According to PBEsol, the palladium gallium silicide Pd2GaSi (P4/mmm, No. 123) has a bulk elastic modulus of 163 GPa.
According to PBEsol, Cd5SSeTe3 (R3m, No. 160) (remark: without LO-TO splitting) has a top zone-centre optical mode of 268 cm⁻¹.
At the r²SCAN level, the magnesium cadmium zinc oxide Mg2CdZnO4 (R3m, No. 160) shows an a-axis lattice constant of 3.063 angstrom, a lattice parameter c of 30.49 angstrom, a volumetric mass density of 5.842 g/cm^3 and a mean nearest-neighbor separation of 2.148 angstrom.
At the HSE12s+SOC level, the lanthanum zinc aluminum germanide LaZn2AlGe (Imm2, No. 44) shows a DOS within ~0.2 eV of EF of 0.247 states/eV per atom.
At the HSE06+D3(BJ) level, PdNO2Cl6 (Cmmm) (at 1.5 GPa) shows a net spin moment of 0.10 μB per atom.
At the PBEsol level, RuPt4 (R-3m) shows a single-crystal elastic constant C33 of 459.8 GPa, a single-crystal elastic constant C44 of 79.78 GPa, a ν (Hill average) of 0.352, a longitudinal sound velocity vl (polycrystalline) of 4.639 km s⁻¹, a S-wave velocity of the polycrystalline material of 2.218 km s⁻¹ and a θD^el of 303.3 K.
According to MACE-MPA-0+D3(BJ) (machine-learned potential), Sr2InO3Cl (P4/nmm) has a volume of 17.5 Å3/atom.
At the HSE06 level, Ca3MgTe4 (Pm-3m) shows a calculated electronic band gap of 0.92 eV.